First-principles data

r²SCAN gives monoclinic ScAlNa2Te4 (space group P2/m) a volume per atom of 28.2 Å^3/atom.
HSE gives Gd substituting for Ti in LiNbO3-type ZnTiO3 (space group R3c) (1 in 8) a theoretical largest gap near EF of 4.171 eV, a theoretical energy of the lowest unoccupied state relative to the highest occupied state of 0.000 eV, a M_tot per cell of 6 μB and a largest atomic spin magnetic moment of 6.829 μB. Measurements on undoped ZnTiO3 (R-3) find a band gap of 3.06 eV.